At the SevenNet-0 (machine-learned potential) level, BaY2O2 (I4/mmm) (remark: doubtful: it relaxed to a cell whose proportions differ from the given one's by over 8%) shows a heat of formation of -2.3 eV/atom.
According to r2SCAN, substitutional Te on the S site (site 2 of 2) in ordered Cd0.5Hg0.5S (Pmc21) (1/16 substitution) has a substitutional energy of 0.5 eV.
According to DD-RSH-CAM, substitutional Cu on the In site in wolframite indium niobate (25% Cu substitution) (remark: doubtful) has a calculated max. energy gap near EF of 3.687 eV.
According to PBEsol, Ag7Cu3 (P4/mmm) has a heat of formation of 0.0 eV/atom.
At the r2SCAN level, substitutional Al on the Si site (site 3 of 9) in ordered Sn0.4375Si0.5625 (Cm) (1/27 substitution) (remark: doubtful: it includes the strain energy of another functional's geometry) shows a substitutional energy of 0.4 eV.
At the r2SCAN+SOC level, a neutral Pd-on-Au antisite (next to 1 Al, 7 Au and 4 Pd) in PdAu3Al (C2/m) (30-atom cell) shows a N(E) within ~0.4 eV of EF of 0.308 states/eV per atom.
According to r2SCAN, substitutional Pd on the Rh site (14-fold site) in Ti2FeRh5B2 (P4/mbm) (1/20 substitution) has an a-axis length of 9.089 Å, a c-axis length of 3.042 Å, an average distance from the dopant site to its 2 nearest neighbors of 2.208 Å and a per-atom volume change ΔV/V0 of 0.218 %.
At the WC level, the (010) facet of Ga2AlAsSe3 (Cm) (slab thickness = 3.9 Å) shows an E_vac − E_VBM of 6.0 eV.
At the PET-OMat-S (machine-learned potential) level, Ca3NiCu (P21/m) shows a mean atomic volume of 25 Å³ per atom.
At the HSE06 level, the (100) surface of MoCo2Pt (I-4m2) (5.5 Å film) shows a N(E) within ~0.2 eV of EF of 0.322 states/eV per atom, a degree of spin polarisation around EF of -9.13 % and a maximum atom-resolved spin moment of 2.281 μB.
At the r2SCAN level, the (11-20) facet of CdHg3ZnTe5 (R3m) (slab thickness = 4.5 Å) shows a mean distance to the closest neighbouring atom of 2.706 Å, a slab thickness between the outermost nuclei of 2.890 Å and a smallest interatomic separation of 2.568 Å.
At the PBEsol level, Ba2Ag2Cu2Se3S (Cm) (remark: doubtful: the cell and its end members may not have kept one structure) shows a ΔE_mix vs. Cmme BaAgCuSe2 and Cmme BaAgCuS2 of -2.039 meV/atom.
At the r2SCAN level, the (100) facet of Mg2CdZn2Te5 (I-4m2) (slab thickness = 4.4 Å) shows an E_vac − E_VBM of 5.7 eV.
At the rev-vdW-DF2 level, an isolated sheet of CrSb3S8 (R-3m) (1 ML) shows a calculated bandgap energy of 0.0 eV.
At the PBEsol+SOC level, the (100) facet of CeNi2Ge2 (I4/mmm) (slab thickness = 6.1 Å) shows a surface formation energy of 1.7 J m-2.
According to LDA, trivanadium tetrasulfide (C2/m) (remark: not the ground state; doubtful: it includes the strain energy of another functional's geometry) has a heat of formation of -1.3 eV/atom.
At the HSE06 level, Si substituting for As (4-fold site) in LaIrRhAs2 (Cmme) (1 in 12) (remark: doubtful: it includes the strain energy of another functional's geometry) shows a substitutional energy of -0.4 eV.
According to r2SCAN, NpAsTe (P4/nmm) has a N(E) within ~0.2 eV of EF of 1.398 states/eV per atom, a degree of spin polarisation around EF of 88.95 % and a maximum atom-resolved spin moment of 3.477 μB.
At the r2SCAN level, a neutral N-on-Ge antisite in Ti5Ge3N (P63/mcm) (36 atoms per supercell) shows a N(E) within ~0.4 eV of EF of 0.572 states/eV per atom.
According to r2SCAN+D4, Cu substituting for Mg in MgZnSiO4 (Pmc21) (1 in 4) has a net spin magnetisation per cell of 1 μB and a maximum atom-resolved spin moment of 0.663 μB.
According to LDA, the (001) facet of Ti4CSb2 (I4/mmm) (slab thickness = 21.0 Å) (remark: doubtful: it includes the strain energy of another functional's geometry) has a surface formation energy of 0.9 J m-2.
At the PET-MAD-S 1.6 (machine-learned potential) level, In2CuAu3Sn3 (P3m1) shows a mean atomic volume of 23 Å³ per atom.
At the HISS level, the (010) facet of K2HgTe2 (C2/m) (slab thickness = 3.5 Å) shows an electron affinity χ of 2.3 eV.
At the r2SCAN+SOC level, the (010) surface of Ba5Ca (Amm2) (4.3 Å film) shows an E_vac − EF of 2.3 eV.
According to PBEsol, InGaAl4SbAs5 (Cm) has a harmonic average of the effective mass of holes over crystal directions of 0.142 m_0 and a ΔE_mix vs. Cm InGaAl4Sb6 and Cm InGaAl4As6 of 27.00 meV/atom.
According to r2SCAN, substitutional Te on the Se site in Ni3In2Se2 (R-3m) (1/8 substitution) has a N(E) within ~0.4 eV of EF of 0.484 states/eV per atom.
At the HLE17 level, the (100) facet of In2TeS4 (I4/m) (slab thickness = 14.5 Å) shows an electron affinity χ of 5.7 eV.
At the r2SCAN level, substitutional Ga on the Si site (next to 3 Mo, 5 Si and 2 W) in W3MoGe2Si6 (C2/m) (1/18 substitution) shows a substitutional energy of 0.4 eV.
According to PBEsol, SnPt2O6 (C2/m) (remark: doubtful: it includes the strain energy of another functional's geometry) has a heat of formation of -0.8 eV/atom.
At the PBEsol level, neutral interstitial O in HfSn3O8 (Cm) (36-atom supercell, elemental reference states) shows an energy of formation of 1.2 eV.
At the HSE06 level, Ba2H3Br (P-3m1) shows a calculated max. energy gap near EF of 3.140 eV and a calculated energy separation between the highest filled and lowest empty states of 3.140 eV.
According to PBEsol, the (10-10) facet of Hf3Cu4Si2 (P-62m) (slab thickness = 10.8 Å) has a N(E) within ~0.2 eV of EF of 0.580 states/eV per atom.